Relaxed structures from a DFT study of As on Ga's site near the interface of Al2O3 on As-terminated GaAs(001)

They can include metastable forms and reference structures, such as a clean host or a free molecule. Learned potentials proposed many of the starting structures, and made any amorphous part.

A periodic cell (Al56As57Ga47H4O78, charge +2), relaxed in HSE06:
242
Lattice="11.3358 0 0 0 11.3358 0 -0.0883 -0.3394 31.3893" pbc="T T T"
As 9.596 3.509 0.093
As 3.622 3.539 0.252
As 1.187 6.575 0.294
As 7.564 7.379 0.281
As 0.86 0.411 0.375
H 0.132 5.504 0.54
As 10.332 10.044 0.55
As 4.852 10.162 0.738
As 6.558 0.594 0.932
Ga 8.655 5.407 1.346
Ga 11.159 2.531 1.624
Ga 5.334 2.669 1.735
Ga 2.707 5.238 1.701
Ga 0.061 8.101 1.808
Ga 5.96 8.221 1.871
Ga 2.747 11.032 1.87
Ga 8.591 10.961 2.068
As 7.091 3.989 2.987
As 9.869 6.71 3.127
As 4.258 6.757 3.092
As 1.304 3.86 3.162
As 4.121 1.165 3.282
As 9.941 1.179 3.298
As 1.464 9.495 3.255
As 7.154 9.581 3.462
As 5.661 5.326 4.544
Ga 2.688 2.53 4.649
Ga 8.435 2.568 4.626
Ga 11.274 5.309 4.572
Ga 0.011 10.982 4.64
Ga 2.853 8.109 4.691
Ga 8.572 8.08 4.682
Ga 5.601 11.061 4.673
As 7.059 1.12 6.039
As 4.21 3.947 6.034
As 9.872 3.936 6.043
As 1.379 6.7 6.019
As 1.377 1.073 6.102
As 7.044 6.712 6.076
As 4.212 9.6 6.058
As 9.939 9.558 6.073
Ga 5.683 2.516 7.483
Ga 11.27 2.487 7.48
Ga 8.479 5.263 7.526
Ga 2.786 5.389 7.512
Ga 0.015 8.147 7.475
Ga 5.585 8.195 7.499
Ga 2.799 10.997 7.516
Ga 8.489 11.002 7.455
As 4.231 1.113 8.868
As 9.877 1.072 8.899
As 1.389 3.892 8.867
As 7.042 3.91 8.931
As 4.217 6.77 8.917
As 9.887 6.759 8.858
As 1.394 9.557 8.902
As 7.076 9.576 8.862
Ga 2.81 2.5 10.325
Ga 8.467 2.481 10.344
Ga 11.292 5.32 10.292
Ga 5.643 5.36 10.339
Ga 8.482 8.158 10.313
Ga 5.666 11.031 10.295
Ga 11.293 10.96 10.313
Ga 2.795 8.174 10.362
As 1.389 1.042 11.681
As 4.224 3.949 11.714
As 9.842 3.955 11.717
As 1.373 6.71 11.72
As 7.086 6.748 11.741
As 4.236 9.628 11.695
As 9.864 9.566 11.74
As 7.082 1.064 11.76
Ga 11.25 2.456 13.024
Ga 5.686 2.57 13.118
Ga 11.252 8.089 13.127
Ga 5.683 8.235 13.088
Ga 2.796 5.32 13.183
Ga 2.829 11.019 13.161
Ga 8.487 10.978 13.236
Ga 8.447 5.336 13.264
As 1.355 3.774 14.439
As 9.951 1.095 14.545
As 4.255 1.198 14.491
As 4.291 6.823 14.492
As 1.377 9.497 14.458
As 7.033 9.545 14.627
As 7.037 3.89 14.687
As 9.901 6.738 14.678
Ga 11.222 5.041 15.912
Ga 2.83 8.183 15.916
Ga 0.106 10.973 15.912
Ga 5.659 11.142 15.913
Ga 2.791 2.502 15.999
Ga 5.491 5.322 16.021
Ga 8.534 2.428 16.097
Ga 8.534 8.231 16.145
As 1.926 6.072 16.985
As 3.688 10.212 17.141
As 9.542 10.187 17.14
As 1.855 0.608 17.391
As 3.692 4.365 17.424
As 7.029 1.034 17.549
As 10.14 3.581 17.502
As 7.053 6.681 17.497
H 5.935 2.124 17.71
H 1.467 6.349 18.396
Al 8.704 5.2 18.577
Al 10.03 9.845 19.408
Al 4.235 10.251 19.492
O 9.74 6.108 19.673
Al 6.389 7.385 19.718
O 10.893 8.333 19.933
O 5.056 8.717 19.996
O 5.306 0.276 20.085
O 8.192 4.329 20.134
O 8.4 10.13 20.11
O 2.229 7.479 20.227
O 2.566 10.297 20.161
Al 7.265 0.123 20.284
O 2.727 1.975 20.256
Al 1.481 0.559 20.41
O 5.478 3.236 20.415
O 5.125 6.247 20.447
Al 1.183 9.064 20.384
O 0.058 10.648 20.412
O 8.256 1.594 20.556
Al 4.442 1.783 20.57
O 0.262 1.951 20.601
O 0.361 4.624 20.609
Al 3.937 7.541 20.694
Al 7.249 3.063 20.799
O 2.845 4.67 20.8
Al 1.554 5.898 20.782
O 7.743 7.742 20.776
Al 1.535 3.255 20.924
Al 9.891 4.753 20.902
Al 9.59 7.418 20.894
Al 4.594 4.685 21.125
Al 9.985 1.656 21.275
Al 7.874 9.233 21.842
O 9.694 3.266 22.05
O 9.742 6.054 22.147
O 9.605 8.897 22.129
O 7.203 10.911 22.107
O 1.059 9.043 22.158
O 1.782 0.605 22.276
O 4.4 1.691 22.34
O 3.771 7.716 22.428
Al 10.933 10.115 22.364
O 10.148 0.399 22.49
O 1.339 6.363 22.498
O 7.01 2.909 22.576
O 4.846 4.51 22.845
O 1.484 3.43 22.87
Al 3.41 0.385 23.02
Al 2.08 7.912 23
O 4.134 10.231 22.976
O 6.687 8.517 23.157
Al 4.947 8.801 23.258
Al 5.448 2.617 23.423
Al 8.568 3.059 23.395
Al 1.346 1.788 23.544
Al 7.511 0.223 23.732
Al 1.326 5.044 23.669
Al 9.54 5.929 23.863
O 8.637 1.546 24.212
O 11.197 10.317 24.176
O 6.013 0.929 24.352
O 8.504 4.505 24.355
O 8.766 7.38 24.449
Al 10.044 0.402 24.489
O 2.734 1.131 24.491
O 8.657 10.416 24.547
O -0.033 1.791 24.587
Al 4.612 5.048 24.576
O 11.106 5.343 24.608
O 2.764 5.584 24.574
O 2.065 8.473 24.661
Al 6.75 7.662 24.801
O 4.989 3.321 24.944
O 4.938 8.232 24.93
O 6.295 5.931 25.012
Al 9.129 8.888 25.309
Al 0.784 9.513 25.378
Al 7.51 4.891 25.814
Al 3.494 8.99 25.783
Al 5.604 0.356 25.975
O 4.239 10.588 25.953
Al 2.848 0.531 26.168
O 7.592 8.509 26.248
Al -0.017 1.975 26.349
Al 2.732 6.025 26.348
O 10.735 8.748 26.279
Al 10.832 5.091 26.407
O 1.901 10.339 26.391
O 10.303 0.528 26.509
O 4.147 5.031 26.473
O 9.022 5.595 26.599
Al 4.75 3.385 26.711
O 4.457 1.511 26.822
O 1.689 1.842 26.834
O 6.971 0.041 26.917
O 1.125 5.611 26.937
O 10.649 3.458 26.97
O 6.572 3.848 26.96
O 3.167 7.672 26.953
Al 7.734 8.398 27.968
Al 11.127 8.69 28.083
Al 10.326 0.324 28.269
O 3.818 3.154 28.414
Al 8.856 5.637 28.368
O 7.455 6.731 28.487
Al 6.943 0.133 28.622
Al 1.675 2.329 28.571
O 9.422 8.607 28.613
Al 4.455 1.399 28.712
Al 6.828 3.564 28.718
O 10.554 5.496 28.725
O 1.039 7.611 28.673
Al 2.955 7.703 28.741
O 0.193 10.345 28.669
O 11.179 1.775 28.785
Al 1.05 5.724 28.84
O 8.506 4.001 28.874
O 5.148 -0.235 29.011
O 6.256 1.921 28.98
Al 10.541 3.551 29.024
O 8.798 0.015 29.112
O 2.664 0.901 29.083
O 1.073 3.889 29.141
O 2.907 5.892 29.06
O 7.116 9.521 29.211
O 4.845 7.784 29.293
O 5.69 4.864 29.414
O 2.948 9.423 29.376
Al 1.759 10.744 29.53
Al 3.924 4.497 29.593
Al 6.124 6.578 29.711
Al 4.764 9.541 29.718
Al 8.807 9.727 29.931
H 6.811 0.466 30.868

A periodic cell (Al56As57Ga47H4O78, charge +1, net moment 1 μB), relaxed in HSE06:
242
Lattice="11.3358 0 0 0 11.3358 0 -0.0883 -0.3394 31.3893" pbc="T T T"
As 9.632 3.489 0.036
As 3.627 3.537 0.252
As 1.118 6.537 0.253
As 7.562 7.354 0.288
As 0.868 0.406 0.374
H 0.05 5.484 0.512
As 10.331 10.046 0.549
As 4.859 10.171 0.73
As 6.562 0.598 0.915
Ga 8.634 5.345 1.344
Ga 11.168 2.533 1.613
Ga 5.364 2.68 1.73
Ga 2.687 5.264 1.67
Ga 0.048 8.088 1.792
Ga 5.928 8.211 1.854
Ga 2.755 11.03 1.877
Ga 8.581 10.961 2.071
As 7.14 3.944 2.942
As 4.198 6.809 3.01
As 9.856 6.696 3.114
As 1.314 3.863 3.154
As 1.447 9.494 3.243
As 4.129 1.177 3.277
As 9.945 1.177 3.29
As 7.144 9.563 3.449
As 5.644 5.327 4.515
Ga 8.431 2.568 4.602
Ga 11.273 5.307 4.564
Ga 0.003 10.978 4.627
Ga 2.696 2.535 4.667
Ga 2.852 8.103 4.654
Ga 8.562 8.066 4.69
Ga 5.602 11.055 4.665
As 7.053 1.124 6.034
As 9.864 3.935 6.038
As 1.386 6.695 6.012
As 4.211 9.586 6.048
As 1.369 1.062 6.091
As 4.179 3.922 6.08
As 7.055 6.719 6.096
As 9.934 9.556 6.063
Ga 8.48 10.999 7.445
Ga 5.652 2.508 7.482
Ga 11.265 2.484 7.469
Ga 8.474 5.278 7.519
Ga 2.774 5.359 7.514
Ga 0.012 8.14 7.46
Ga 5.605 8.185 7.487
Ga 2.798 10.989 7.502
As 4.228 1.092 8.88
As 9.871 1.069 8.895
As 1.366 3.889 8.883
As 7.037 3.903 8.921
As 4.212 6.765 8.906
As 9.894 6.752 8.866
As 1.391 9.55 8.896
As 7.066 9.582 8.87
Ga 2.802 2.492 10.317
Ga 8.458 2.48 10.335
Ga 11.282 5.316 10.303
Ga 5.639 5.356 10.324
Ga 8.479 8.156 10.303
Ga 5.661 11.022 10.305
Ga 11.29 10.956 10.303
Ga 2.796 8.165 10.35
As 1.383 1.035 11.684
As 4.221 3.944 11.711
As 9.831 3.949 11.726
As 1.374 6.707 11.726
As 7.081 6.743 11.739
As 4.231 9.617 11.703
As 9.861 9.563 11.74
As 7.078 1.064 11.765
Ga 11.245 2.45 13.024
Ga 5.681 2.569 13.117
Ga 11.25 8.086 13.125
Ga 5.679 8.225 13.088
Ga 2.796 5.315 13.18
Ga 2.824 11.012 13.16
Ga 8.485 10.977 13.233
Ga 8.439 5.333 13.263
As 1.352 3.77 14.442
As 4.252 1.194 14.495
As 4.289 6.816 14.501
As 1.373 9.494 14.467
As 9.948 1.091 14.553
As 7.03 9.541 14.629
As 7.03 3.887 14.695
As 9.897 6.734 14.68
Ga 11.219 5.038 15.913
Ga 2.827 8.178 15.92
Ga 0.103 10.971 15.918
Ga 5.656 11.137 15.915
Ga 2.789 2.498 16.001
Ga 5.486 5.316 16.029
Ga 8.532 2.428 16.099
Ga 8.531 8.228 16.144
As 1.923 6.066 16.995
As 3.686 10.208 17.149
As 9.541 10.18 17.149
As 1.853 0.605 17.4
As 3.688 4.358 17.433
As 10.135 3.583 17.51
As 7.052 6.679 17.506
As 7.031 1.026 17.554
H 5.936 2.114 17.725
H 1.459 6.334 18.407
Al 8.705 5.204 18.588
Al 10.033 9.842 19.414
Al 4.237 10.253 19.498
O 9.741 6.11 19.687
Al 6.392 7.387 19.725
O 10.897 8.332 19.944
O 5.059 8.719 20.004
O 5.306 0.279 20.089
O 8.192 4.334 20.146
O 8.403 10.13 20.117
O 2.231 7.48 20.236
O 2.569 10.299 20.169
Al 7.27 0.126 20.282
O 2.729 1.98 20.261
Al 1.482 0.563 20.409
O 5.481 3.239 20.418
Al 1.186 9.066 20.392
O 0.061 10.649 20.416
O 5.126 6.25 20.452
O 8.261 1.597 20.557
Al 4.444 1.786 20.571
O 0.263 1.955 20.604
O 0.362 4.626 20.619
Al 3.939 7.543 20.701
Al 7.251 3.064 20.805
O 2.847 4.673 20.808
Al 1.555 5.9 20.793
O 7.745 7.744 20.786
Al 1.537 3.258 20.935
Al 9.893 4.757 20.916
Al 9.593 7.42 20.909
Al 4.596 4.687 21.129
Al 9.988 1.659 21.28
Al 7.876 9.239 21.848
O 9.697 3.267 22.056
O 9.608 8.901 22.137
O 7.208 10.918 22.11
O 9.746 6.055 22.164
O 1.062 9.045 22.165
O 1.782 0.612 22.277
O 4.404 1.694 22.341
O 3.773 7.717 22.435
Al 10.936 10.12 22.372
O 10.15 0.403 22.494
O 1.336 6.364 22.508
O 7.014 2.905 22.581
O 4.853 4.514 22.846
O 1.484 3.436 22.881
Al 3.411 0.387 23.017
Al 2.081 7.911 23.008
O 4.14 10.236 22.962
O 6.688 8.524 23.16
Al 4.948 8.807 23.262
Al 5.452 2.613 23.429
Al 8.571 3.061 23.403
Al 1.35 1.792 23.555
Al 7.52 0.227 23.736
Al 1.319 5.05 23.689
Al 9.543 5.931 23.885
O 8.644 1.549 24.219
O 11.206 10.325 24.179
O 6.021 0.935 24.354
O 8.498 4.508 24.354
Al 10.052 0.408 24.508
O 2.743 1.132 24.489
O 8.764 7.387 24.451
O -0.027 1.796 24.597
Al 4.613 5.051 24.577
O 11.106 5.355 24.635
O 2.769 5.593 24.575
O 8.663 10.419 24.55
O 2.068 8.477 24.665
Al 6.752 7.667 24.806
O 4.98 3.322 24.942
O 4.94 8.242 24.933
O 6.293 5.936 25.009
Al 9.13 8.891 25.318
Al 0.788 9.518 25.383
Al 7.505 4.893 25.817
Al 3.495 9.002 25.79
O 4.252 10.597 25.947
Al 5.615 0.365 25.982
Al 2.861 0.539 26.17
O 7.59 8.518 26.252
O 10.739 8.751 26.278
Al -0.007 1.98 26.367
Al 2.743 6.032 26.354
O 1.917 10.342 26.384
O 10.313 0.522 26.501
O 4.155 5.036 26.471
Al 10.834 5.11 26.458
O 9.005 5.603 26.592
Al 4.748 3.388 26.713
O 4.465 1.516 26.823
O 1.71 1.856 26.82
O 6.985 0.055 26.918
O 1.146 5.613 26.943
O 10.642 3.46 26.968
O 6.567 3.844 26.955
O 3.178 7.679 26.953
Al 7.733 8.405 27.974
Al 11.13 8.69 28.088
Al 10.339 0.321 28.264
O 3.798 3.157 28.41
Al 8.846 5.645 28.364
O 7.446 6.74 28.483
Al 6.95 0.135 28.627
Al 1.714 2.346 28.559
O 9.424 8.609 28.61
Al 4.46 1.401 28.72
O 11.211 1.77 28.744
Al 6.822 3.573 28.72
O 10.561 5.507 28.653
O 1.05 7.62 28.667
Al 2.967 7.71 28.742
O 0.202 10.344 28.661
O 8.493 4.02 28.875
Al 1.06 5.736 28.861
O 5.153 -0.234 28.996
O 6.252 1.93 28.979
Al 10.561 3.543 29.029
O 8.811 0.021 29.104
O 2.674 0.899 29.071
O 1.082 3.896 29.129
O 2.919 5.902 29.065
O 7.126 9.536 29.21
O 4.851 7.795 29.286
O 5.681 4.869 29.401
O 2.95 9.43 29.369
Al 1.761 10.749 29.538
Al 3.921 4.497 29.605
Al 6.122 6.581 29.719
Al 4.762 9.55 29.723
Al 8.815 9.735 29.934
H 6.849 0.452 30.854

A periodic cell (Al56As57Ga47H4O78), relaxed in HSE06:
242
Lattice="11.3358 0 0 0 11.3358 0 -0.0883 -0.3394 31.3893" pbc="T T T"
As 9.639 3.467 0.004
As 1.038 6.508 0.211
As 3.628 3.532 0.251
As 7.562 7.339 0.287
As 0.867 0.406 0.373
H 11.284 5.476 0.453
As 10.324 10.052 0.551
As 4.869 10.195 0.722
As 6.571 0.621 0.898
Ga 8.615 5.303 1.35
Ga 11.166 2.536 1.613
Ga 2.65 5.291 1.623
Ga 5.387 2.701 1.738
Ga 0.033 8.081 1.78
Ga 5.89 8.209 1.823
Ga 2.76 11.025 1.879
Ga 8.565 10.962 2.078
As 7.158 3.932 2.943
As 4.123 6.867 2.885
As 1.325 3.865 3.145
As 9.848 6.684 3.109
As 1.428 9.498 3.234
As 4.137 1.18 3.274
As 9.94 1.176 3.29
As 7.131 9.538 3.434
As 5.615 5.346 4.487
Ga 8.421 2.569 4.592
Ga 11.275 5.3 4.559
Ga 2.856 8.089 4.597
Ga -0.008 10.975 4.617
Ga 2.712 2.541 4.685
Ga 8.547 8.048 4.702
Ga 5.605 11.041 4.658
As 7.051 1.115 6.035
As 9.866 3.926 6.039
As 1.405 6.684 6
As 4.214 9.557 6.033
As 1.37 1.049 6.079
As 4.189 3.895 6.112
As 7.075 6.696 6.12
As 9.933 9.546 6.056
Ga 0.019 8.123 7.444
Ga 8.479 10.985 7.439
Ga 5.634 2.484 7.488
Ga 11.271 2.473 7.462
Ga 2.781 5.322 7.506
Ga 8.487 5.282 7.527
Ga 5.63 8.163 7.473
Ga 2.805 10.97 7.485
As 4.232 1.058 8.895
As 9.873 1.057 8.894
As 1.36 3.88 8.894
As 7.041 3.887 8.917
As 9.915 6.739 8.88
As 4.215 6.751 8.898
As 1.394 9.536 8.89
As 7.063 9.574 8.876
Ga 2.803 2.474 10.309
Ga 8.458 2.47 10.33
Ga 5.642 5.341 10.312
Ga 11.289 5.303 10.316
Ga 2.803 8.149 10.34
Ga 8.485 8.145 10.294
Ga 11.293 10.942 10.294
Ga 5.663 11.001 10.316
As 1.385 1.021 11.688
As 4.224 3.93 11.711
As 9.831 3.935 11.736
As 1.383 6.695 11.736
As 7.085 6.729 11.738
As 4.232 9.595 11.715
As 9.864 9.551 11.743
As 7.081 1.053 11.773
Ga 11.247 2.436 13.026
Ga 5.683 2.558 13.119
Ga 11.254 8.075 13.125
Ga 5.684 8.205 13.091
Ga 2.803 5.301 13.181
Ga 2.825 10.997 13.16
Ga 8.49 10.967 13.233
Ga 8.438 5.32 13.263
As 1.353 3.759 14.449
As 4.254 1.181 14.501
As 4.293 6.801 14.512
As 1.373 9.483 14.477
As 9.95 1.081 14.562
As 7.032 9.53 14.633
As 7.03 3.877 14.705
As 9.898 6.722 14.684
Ga 11.22 5.028 15.918
Ga 2.828 8.164 15.925
Ga 0.104 10.961 15.925
Ga 5.657 11.124 15.921
Ga 2.791 2.486 16.004
Ga 5.486 5.302 16.039
Ga 8.534 2.421 16.106
Ga 8.533 8.218 16.144
As 1.926 6.052 17.007
As 3.686 10.197 17.16
As 9.544 10.168 17.157
As 1.855 0.595 17.41
As 3.689 4.343 17.445
As 10.13 3.581 17.522
As 7.051 6.675 17.517
As 7.033 1.014 17.565
H 5.936 2.1 17.739
H 1.46 6.317 18.421
Al 8.705 5.205 18.6
Al 10.033 9.84 19.422
Al 4.235 10.254 19.507
O 9.74 6.112 19.701
Al 6.392 7.388 19.733
O 10.897 8.331 19.957
O 5.059 8.721 20.014
O 5.302 0.282 20.096
O 8.404 10.13 20.125
O 8.189 4.338 20.16
O 2.23 7.481 20.246
O 2.568 10.299 20.18
Al 7.271 0.129 20.281
O 2.727 1.984 20.27
Al 1.479 0.565 20.414
O 5.481 3.241 20.425
Al 1.185 9.068 20.402
O 0.06 10.649 20.422
O 5.123 6.252 20.46
O 8.261 1.601 20.562
Al 4.442 1.789 20.577
O 0.261 1.958 20.61
O 0.36 4.628 20.631
Al 3.938 7.546 20.71
Al 7.25 3.066 20.815
O 2.844 4.675 20.819
Al 1.553 5.901 20.804
O 7.744 7.746 20.796
Al 1.534 3.26 20.95
Al 9.89 4.76 20.93
Al 9.591 7.421 20.924
Al 4.594 4.689 21.137
Al 9.987 1.661 21.288
Al 7.875 9.244 21.856
O 9.696 3.269 22.066
O 9.607 8.905 22.145
O 7.209 10.924 22.114
O 9.743 6.057 22.179
O 1.06 9.047 22.174
O 1.777 0.619 22.284
O 4.402 1.698 22.346
O 3.769 7.72 22.443
Al 10.934 10.125 22.383
O 10.148 0.406 22.499
O 1.331 6.365 22.518
O 7.013 2.904 22.589
O 1.479 3.441 22.893
O 4.854 4.521 22.851
Al 3.408 0.39 23.019
Al 2.077 7.911 23.018
O 4.141 10.242 22.951
O 6.684 8.531 23.164
Al 4.944 8.814 23.268
Al 5.452 2.611 23.439
Al 8.57 3.063 23.413
Al 1.348 1.795 23.571
Al 7.523 0.231 23.742
Al 1.311 5.055 23.708
Al 9.54 5.934 23.904
O 8.645 1.552 24.227
O 11.209 10.332 24.185
O 6.023 0.94 24.359
O 8.488 4.512 24.358
Al 10.054 0.413 24.53
O 2.747 1.133 24.492
O 8.757 7.395 24.455
O -0.026 1.798 24.614
Al 4.608 5.055 24.583
O 2.767 5.601 24.581
O 8.664 10.421 24.554
O 11.101 5.365 24.653
O 2.066 8.483 24.671
Al 6.748 7.673 24.814
O 4.968 3.323 24.944
O 4.937 8.251 24.937
O 6.287 5.941 25.011
Al 9.125 8.895 25.328
Al 0.787 9.523 25.392
Al 7.497 4.897 25.825
Al 3.491 9.012 25.8
O 4.257 10.604 25.945
Al 5.618 0.373 25.991
Al 2.866 0.547 26.176
O 7.584 8.528 26.255
O 10.736 8.754 26.281
Al -0.007 1.981 26.395
Al 2.743 6.037 26.366
O 1.925 10.346 26.383
O 10.313 0.514 26.498
O 4.157 5.041 26.472
Al 10.829 5.123 26.494
O 8.989 5.614 26.59
Al 4.74 3.39 26.717
O 4.467 1.522 26.828
O 1.722 1.871 26.809
O 6.993 0.068 26.922
O 1.152 5.614 26.949
O 10.627 3.464 26.965
O 6.558 3.843 26.954
O 3.181 7.685 26.955
Al 7.725 8.412 27.98
Al 11.125 8.69 28.096
Al 10.341 0.315 28.266
O 3.773 3.16 28.409
Al 8.834 5.656 28.366
O 7.431 6.747 28.474
Al 6.95 0.139 28.635
Al 1.745 2.364 28.55
O 10.558 5.517 28.612
O 9.418 8.61 28.61
Al 4.458 1.404 28.733
O 11.228 1.768 28.703
Al 6.811 3.584 28.725
O 1.052 7.627 28.662
Al 2.969 7.716 28.747
O 0.203 10.343 28.656
O 8.475 4.038 28.875
Al 1.057 5.747 28.883
O 5.152 -0.232 28.984
O 6.242 1.94 28.979
Al 10.57 3.536 29.034
O 8.814 0.021 29.101
O 2.675 0.897 29.06
O 1.081 3.9 29.12
O 2.919 5.91 29.069
O 7.124 9.545 29.21
O 4.849 7.805 29.282
O 5.667 4.875 29.392
O 2.947 9.437 29.362
Al 1.758 10.754 29.546
Al 3.911 4.5 29.618
Al 6.116 6.586 29.725
Al 4.756 9.559 29.728
Al 8.81 9.737 29.945
H 6.902 0.46 30.842
